Be5Ge2N6 in P2_12_12 by HSE06 -> formation energy per atom -0.82 eV atom⁻¹
Li3MnF6 in P1 by r2SCAN+U -> formation energy per atom -3.02 eV atom⁻¹
Na2Sb5O12 in R3 by r2SCAN -> formation energy per atom -1.54 eV atom⁻¹
Pr3Os4Al12 in P6_3/mmc by r2SCAN -> formation energy per atom -0.61 eV atom⁻¹